Simulation summary

vacancy-compensated Ga-doped ZrO2 (monoclinic, P21/c) with 12.5% Ga on cation sites and 3.12% vacancies on O sites, stress-free, Zr28Ga4O62 SQS supercell, one configuration | PBEsol (remark: not checked against measurements; the polar phase is strongly distorted) | energy relative to the polar Pca21 phase -22.7 meV per formula unit
HfO2 with the monoclinic P21/c structure and 6.25% cationic substitution by Ti, stress-free, Hf30Ti2O64 SQS supercell, one configuration | HSE06 on r2SCAN+rVV10 geometries (remark: not checked against measurements) | energy relative to the polar Pca21 phase -73.5 meV per formula unit
ZrO2:Y (monoclinic P21/c, Y = 6.25% of cations, compensating V_O = 1.56% of O sites, adjacent cation planes ⊥ polar-phase b filled sequentially with Y), unstrained Zr30Y2O63 supercell | PBEsol (remark: not checked against measurements) | energy relative to the polar Pca21 phase -45.4 meV per formula unit
tetragonal P42/nmc Hf0.5Zr0.5O2 co-doped with Y on 6.25% of cation sites and F on 3.12% of anion sites, stress-free, Hf15Zr15Y2O62F2 SQS supercell, one configuration | PBEsol (remark: the same calculation in r2SCAN+rVV10 missed its lab check) | energy relative to the polar Pca21 phase 45.1 meV per formula unit
tetragonal HfO2 in P42/nmc with Si at 6.25% of the cation sites and uncompensated O vacancies at 1.56% of the O sites, stress-free, Hf30Si2O63 SQS supercell, one configuration | HSE06 on r2SCAN+rVV10 geometries (remark: the same calculation in r2SCAN+rVV10 missed its lab check; the tetragonal cell is distorted, and is tetragonal only on average) | energy relative to the polar Pca21 phase -9.8 meV per formula unit
Fe-substituted Pbca HfO2 (antipolar orthorhombic), Fe/(all cations) = 6.25%, compensating O vacancy site fraction = 1.56%, stress-free, Hf30Fe2O63 SQS supercell, one configuration | LDA (remark: not checked against measurements) | energy relative to the polar Pca21 phase -12.8 meV per formula unit
antipolar orthorhombic (Pbca) ZrO2 with Sc on 6.25% of the cation sites and Ta on 6.25% of the cation sites, stress-free, one quasi-random Zr28Sc2Ta2O64 cell | HSE06 on r2SCAN+rVV10 geometries (remark: not checked against measurements) | energy relative to the polar Pca21 phase -6.2 meV per formula unit
(Sc, Nb)-codoped t-ZrO2 (P42/nmc) with dopants on 3.12% and 3.12% of cation sites, respectively, stress-free, Zr30ScNbO64 SQS supercell, one configuration | LDA (remark: the same calculation in r2SCAN+rVV10 missed its lab check) | energy relative to the polar Pca21 phase 11.4 meV per formula unit